Simulation summary

We ran r²SCAN+rVV10 on the band of the Si-O stretch of OH bonded to Si (the higher in wavenumber of 2 such; one mode per cell) at the reacting site after the step O-Ru(EtCp)* + N2H4 → O-Ru(NHNH2)* + EtCpH (earlier: Ru(EtCp)(dmpd) binds at O-H and loses dmpd as Hdmpd; dmpd = 2,4-dimethylpentadienyl) on α-cristobalite SiO2(101) slab bearing 4.9 single silanols (≡Si-OH) per square nanometer of surface (1.6 nm² surface cell) (remark: such values missed their lab check in r2SCAN+rVV10; the product may have lower forms) and found that its ω_harm is 994 cm-1.
We ran RPBE//rev-vdW-DF2 on the reaction IrCp(CO)2* → Ir(CO)2* + (Cp)* on Ir(211) precovered with 7.7 NH per nm² (1.82 nm² cell) (remark: the barrier may be too high, as the path starts above the reactants' lowest state; the clean surface's value is doubtful) and found that its change in transition-state energy from the clean surface, with both energies relative to the gas is 3.30 eV.